Computed values

* Ni2Pd4Cu3 [I4/mmm]: r2SCAN enthalpy of formation -0.06 eV/atom
* Au<sub>7</sub>Fe<sub>2</sub>Nb [P4/mmm, tetragonal]: r2SCAN enthalpy of formation 0.06 eV/atom
* SbO<sub>2</sub> [Cc, monoclinic]: r2SCAN enthalpy of formation -1.31 eV/atom; vs lab value: Sb2O4 (phase not stated): formation enthalpy -213 kcal/mol (298 K)
* Ti<sub>2</sub>SrH<sub>6</sub> [R-3m, rhombohedral]: r2SCAN enthalpy of formation -0.52 eV/atom
* AgSbTe [P3m1, trigonal]: r2SCAN+rVV10 enthalpy of formation -0.03 eV/atom
* AlCu<sub>3</sub>As<sub>2</sub> [I-42d, tetragonal]: r2SCAN+rVV10 enthalpy of formation -0.04 eV/atom
* Cu2ZnMn3O8 [P4332]: r2SCAN+rVV10 enthalpy of formation -1.72 eV/atom
* Nb<sub>5</sub>Si<sub>2</sub> [P-1, triclinic]: r2SCAN enthalpy of formation -0.35 eV/atom
* NiTcSi<sub>2</sub> [P4/mmm, tetragonal]: r2SCAN enthalpy of formation -0.39 eV/atom
* In<sub>3</sub>O<sub>5</sub> [P-1, triclinic]: r2SCAN enthalpy of formation -1.65 eV/atom
* Be<sub>8</sub>BC<sub>2</sub>N [P4/mmm, tetragonal]: r2SCAN enthalpy of formation -0.30 eV/atom
* Zn<sub>2</sub>Fe<sub>5</sub>V<sub>3</sub> [Cm, monoclinic]: r2SCAN enthalpy of formation -0.06 eV/atom